Calculated properties

CdF2 (111) surface, ligand transfer F* + TiCl4 → Cl* + TiFCl3, which hands Cl to a top Cd atom (originally bonded to 7 F), simulation cell with a 1.50 nm² cross-section parallel to the surface | r²SCAN+rVV10 | change in zero-point energy from the adsorbed state to the transition state 0.00 eV | ZPVE correction to the saddle-point energy relative to isolated reactants 0.03 eV | ZPVE correction to the adsorption energy before reaction 0.04 eV | change in zero-point energy from the separated reactants to the separated products 0.01 eV
H-terminated Ge(110) except at the reaction site, reaction B(CH3)3(g) → B(CH3)2* + CH3* (dissociative adsorption) at two bonded surface atoms (bare Ge and bare Ge), cell cross-section 1.36 nm² parallel to the surface | r²SCAN+rVV10 | ΔE_ZPE of the intrinsic activation barrier (adsorbed state → TS) -0.03 eV | ΔE_ZPE of the TS with respect to the separated reactants -0.03 eV | change in zero-point energy on adsorption, before reaction 0.00 eV | ΔZPE of reaction (separated reactants → product) 0.01 eV
amorphous SiO2 with 4.1 OH per nm², reaction O-H* + O-TiBr3* → (O)2TiBr2* + HBr (later ligand exchange; following O-H* + TiBr4 → O-TiBr3* + HBr; the grafted Ti is bonded to one O and one OH of the surface), 1.45 nm² cell | r²SCAN+rVV10 (remark: one patch of a glass that a learned potential made) | zero-point vibrational energy correction to the barrier height -0.06 eV | zero-point energy correction to the reaction energy to the separated products -0.14 eV
otherwise clean (11-20)-oriented GaN surface, reaction NH3(g) + C2H5* → NH2* + C2H6(g) (exchange with a surface group; the molecule's H atom bonds to the surface group's C atom, and the rest of the molecule stays on the surface) at a surface Ga atom, next to an H-covered N atom, in-plane cell area 1.14 nm² | r²SCAN+rVV10 | ΔE_ZPE of the intrinsic activation barrier (adsorbed state → TS) -0.17 eV | ΔE_ZPE of the TS with respect to the separated reactants -0.04 eV | change in zero-point energy on adsorption, before reaction 0.13 eV | zero-point correction to ΔE_rxn, from the separated reactants to the separated products 0.02 eV
hydroxylated wz-ZnO(0001) with 5.6 bridging OH per nm², reaction O-H* + InCp → O-In* + CpH (first ligand exchange), cell cross-section 1.08 nm² parallel to the surface | r²SCAN+rVV10 (remark: the polar slab has an unscreened field) | ΔE_ZPE of the intrinsic activation barrier (adsorbed state → TS) -0.07 eV | ΔE_ZPE of the TS with respect to the separated reactants -0.04 eV | zero-point correction to ΔE_rxn, from the separated reactants to the separated products -0.01 eV
Si(110), with one H on each top Si atom, etch step (*Si)(*SiH)2Si(CH3) + H2O(g) → (*Si)(*SiH)Si(CH3)(OH) + *SiH2 (H2O breaking the Si-Si chain bond), 1.25 nm² cell | r²SCAN+rVV10 | vibrational zero-point correction to ΔE‡ with respect to the pre-reaction adsorption complex -0.08 eV | ΔE_ZPE of the transition state vs. separated reactants -0.05 eV | change in zero-point energy upon adsorption, before reaction 0.03 eV | ΔZPE of reaction, from isolated reactants to product 0.05 eV
Si0.5Ge0.5(100)-(2×1):H (one H per dimer atom), etch step (*Ge)2(*SiH)Ge• + SF4(g) → (*Ge)2(*SiH)GeF + SF3(g) (the dangling bond taking F from SF4), computational cell spanning 1.22 nm² in the surface plane | r²SCAN+rVV10 (remark: one random arrangement of the alloy) | vibrational zero-point correction to ΔE‡ with respect to the pre-reaction adsorption complex -0.04 eV | ΔE_ZPE of the transition state vs. separated reactants -0.04 eV | change in zero-point energy upon adsorption, before reaction -0.01 eV
(111)A-oriented GaAs with a clean 2×2 surface, reaction Ga(C2H5)3(g) → Ga(C2H5)2* + C2H5* (dissociative adsorption; Ga(C2H5)2 goes to the As atom and C2H5 to the Ga atom) at two bonded surface atoms (bare Ga and bare As), cell cross-section 1.66 nm² parallel to the surface | r²SCAN+rVV10 | ΔE_ZPE of the intrinsic activation barrier (adsorbed state → TS) 0.01 eV | ΔE_ZPE of the TS with respect to the separated reactants 0.00 eV | change in zero-point energy on adsorption, before reaction -0.01 eV | ΔZPE of reaction (separated reactants → product) 0.03 eV
CuCl (110) surface, ligand transfer Cl* + BBr3 → Br* + BClBr2, which hands Br to a top Cu atom (originally bonded to 3 Cl), simulation cell with a 1.60 nm² cross-section parallel to the surface | r²SCAN+rVV10 (remark: the whole slab distorted, so it may not be the real surface) | change in zero-point energy from the adsorbed state to the transition state 0.00 eV | ZPVE correction to the saddle-point energy relative to isolated reactants 0.01 eV | ZPVE correction to the adsorption energy before reaction 0.01 eV